When a sodium dopant on a gallium site in wurtzite gallium mononitride (charge -1, spin 1/2, about Cs symmetry, nucleus: Ga with 4 N at 1.93 to 1.94 Å, 1.94 Å from the atom with the most spin, mean of 2 alike) is calculated with r²SCAN on HSE06 geometries, the ⁶⁹Ga nuclear quadrupole coupling eQV_zz/h is 13.3 MHz and the spin-up minus spin-down electron count in the atom's Voronoi cell is -0.007 electrons.